| Crystal | Space group | System | Functional | Remark | Result | measured |
|---|---|---|---|---|---|---|
| nickel selenide | - | nanosheet, biaxially strained in plane by +2% | LDA | - | density of states within about 0.2 eV of the Fermi level 1.818 states/eV per atom; energy relative to the unstrained cell 3.667 meV/atom; mean in-plane stress, positive in tension 0.505 N/m | - |
| iron | Fm-3m | - | PBE | doubtful | density of states within about 0.2 eV of the Fermi level 1.702 states/eV per atom; mean Fermi velocity 3.600 10⁵ m/s; shear modulus (Hill average) 178.0 GPa; Young's modulus (Hill average) 441.7 GPa; elastic constant C11 428.6 GPa; elastic constant C12 212.3 GPa | Fe (α bcc, Im-3m): shear modulus = 82 GPa; Fe (α, Im-3m): Young's modulus = 210 GPa (293 K) |
| TiFe3O6 | R3 | - | PW91 | - | density of states within about 0.2 eV of the Fermi level 0.519 states/eV per atom; spin polarisation near the Fermi level -90.55 %; largest spin moment on one atom 3.661 μB | - |
| HfTi2Nb2N5 | R3m | ε_[0001] = +2%, uniaxial | PBE | - | density of states within about 0.2 eV of the Fermi level 0.395 states/eV per atom; energy relative to the unstrained cell 4.516 meV/atom; uniaxial stress, positive in tension 6.861 GPa | - |
| LiSc | P4/nmm | P4/nmm site ordering, fraction of unlike pairs = 17% | r2SCAN+D3(BJ) | - | density of states within about 0.2 eV of the Fermi level 1.202 states/eV per atom | - |
| NbMoS2Se2 | P-6m2 | (0001) in-plane biaxial strain of -1.5% | MS2 | - | density of states within about 0.2 eV of the Fermi level 0.495 states/eV per atom | - |
| B2 RuGa | - | - | r2SCAN | - | density of states within about 0.2 eV of the Fermi level 0.839 states/eV per atom; mean Fermi velocity 5.078 10⁵ m/s | - |
| CaLa2HfZn4 | R-3m | ε_[0001] = -1%, uniaxial | SCAN | - | density of states within about 0.2 eV of the Fermi level 0.914 states/eV per atom | - |